Simulation summary

compound	space group	system	theory	V/N [Å^3/atom]
Sc₃ZnO	Pm3̄m	-	r2SCAN+rVV10	16.3
MgBeSn₂P₂As₂	P1	(001)-plane biaxial strain: +1%	DFT-PBEsol	23.5